At the rev-vdW-DF2 level, inward diffusion of F at the Si-terminated C49-TiSi₂(021) surface (axes a < c < b, 1.2 F atoms/nm², from its most stable site up to 2.37 Å deep to that 2.37 to 4.73 Å deep) (remark: not checked against measurements; the real surface would probably be partly covered by its own adatoms; a host atom moved far off its site; metastable, as a structure with a displaced host atom lies lower; a lower route may have been missed) shows a ZPE-uncorrected overall barrier of 1.07 eV, a barrier zero-point correction ΔZPE of 0 eV and a prefactor of the rate constant at 300 °C of 3.7e+12 s⁻¹.